Computed values

a study of an altermagnet's splitting in HSE06 (with r2SCAN's k-mesh correction) run on CuF4Ni (space group P2_1/c) finished: HSE06 mean altermagnetic band splitting = 0.027 eV
r²SCAN run on Fe2NaO4 (space group P2/m) (remark: the magnetic order is undecided) finished: net magnetic moment μ = 0.43 μB per atom
r2SCAN+rVV10 run on inverse perovskite OPbYb3 finished: bulk elastic modulus = 70 GPa
r²SCAN run on mixed-valence perovskite AuBr3Cs finished: average volume per atom = 34.9 Å^3/atom
r²SCAN run on Au3CuMn5 (space group Amm2) finished: average volume per atom = 15.3 Å^3/atom
r²SCAN run on Ba3Cu2Mn4S8 (space group C2/m) finished: ΔE_f = -1.39 eV/atom
HSEsol run on BCuS3Zn (space group Cc) finished: calculated bandgap = 2.78 eV
r²SCAN run on HfTa2B7 (space group P2/m) finished: ΔE_f = -0.75 eV/atom
r²SCAN run on Ba2CdP2 (space group Cmc2_1) finished: net magnetic moment μ = 0.00 μB per atom
r²SCAN run on Fe4O9Rb2 (space group R-3m) finished: average volume per atom = 16.2 Å^3/atom
r²SCAN run on ClGdO3Ti (space group C2/m) (remark: the magnetic order is undecided) finished: largest atomic magnetic moment = 6.82 μB, μ_0M = 0.00 T, energy of the lowest non-ferromagnetic order relative to the ferromagnetic state = 0.0 meV per magnetic atom
r²SCAN run on MnNi2Si (space group I4/mmm) finished: mass density = 7.31 g cm⁻³, decomposition energy (negative if stable) = 70 meV per atom, crystal binding energy relative to isolated atoms = 4.74 eV/atom, density of states at the Fermi level = 0.54 per eV per atom
r2SCAN+rVV10 run on Cl8NbSi (space group C2/m) finished: mass density = 2.58 g cm⁻³, decomposition energy (negative if stable) = 11 meV per atom, crystal binding energy relative to isolated atoms = 3.76 eV/atom
HSE run on orthorhombic BiSbSe3 (space group Pnma) finished: calculated bandgap = 1.41 eV
HSE run on AsCsK2 (space group Fm-3m) finished: ΔE_f = -0.32 eV/atom
r²SCAN run on Cu2PO4 (space group C2/c) finished: calculated min. direct gap = 0.48 eV
GGA-PBE run on PbICl (space group Pnma) finished: ΔE_f = -0.91 eV/atom
r²SCAN run on B6Ca2Pt9 (space group R-3m) finished: ΔE_f = -0.47 eV/atom
r2SCAN+U+rVV10 run on Cl5FeIrSe (space group P-1) finished: ΔE_f = -0.77 eV/atom
HSE run on Ba(OH)2·H2O (space group Pm) finished: calculated min. direct gap = 6.44 eV
r2SCAN+rVV10 run on Co2Cs8I3S5 (space group Cm) finished: largest atomic magnetic moment = 2.30 μB, μ_0M = 0.02 T, energy of the lowest non-ferromagnetic order relative to the ferromagnetic state = -74 meV per magnetic atom
r²SCAN run on O3RaTi (space group C222_1) finished: mass density = 7.43 g cm⁻³, decomposition energy (negative if stable) = -26 meV per atom, crystal binding energy relative to isolated atoms = 6.23 eV/atom
r²SCAN run on As2CuMn2Na (space group Pmmn) finished: degree of spin polarisation of a current flowing in the best direction = 0.0 %, largest altermagnetic band splitting = 0.00 eV, average altermagnetic spin splitting = 0.000 eV
r²SCAN run on KNaO (space group P-1) finished: ΔE_f = -1.22 eV/atom